Calculated properties

the reaction cyclo[C(CH(CH2)(CH3))CHCC(CH3)(O)CHCH]* + O* → cyclo[C(CH(CH2)2)CHCC(CH3)(O)CHCH]* + OH* on Ru(10-15) by RPBE//rev-vdW-DF2 (remark: not checked against measurements) → reaction energy at infinite separation of the adsorbed species 0.72 eV
reaction AlH(acac)* → Al(acac)* + H* on Cu(111), acac: acetylacetonate by optB88-vdW//rev-vdW-DF2 (remark: this method puts whole depositions too far uphill) → reaction energy at infinite separation of the adsorbed species 0.01 eV
methylated amorphous SiO2 (a model of SiOCH), with 2.8 Si-CH3 and 1.4 OH per nm², reaction O-H* + MoOCl4 → O-MoOCl3* + HCl, 1.45 nm² cell by r²SCAN+rVV10 (remark: not checked against measurements; one patch of a glass that a learned potential made; the slab may have a lower form) → reaction energy before product desorption, relative to the separated reactants -0.50 eV, reaction energy including product desorption, relative to the separated reactants -0.24 eV, ΔE_des (gaseous product) 0.25 eV
hydrogenated amorphous silicon carbonitride (a-SiCN:H, 39 at.% H, Si36N22C28H54 cell), reaction Si-H + HCl → Si-Cl + H2 of one molecule with one Si-H bond, for a representative 1.5 Å bond between the Si under attack (bound to 1 H, 1 N, 2 C) and the leaving-group H (bound to 1 Si) by r²SCAN on r²SCAN+rVV10 geometries (remark: the same calculation in r2SCAN+rVV10 missed its lab check on reaction energies; the glass is a bond-switching model) → reaction energy ΔE (from the isolated molecule and bare glass, byproduct released as gas, negative if favorable) -0.91 eV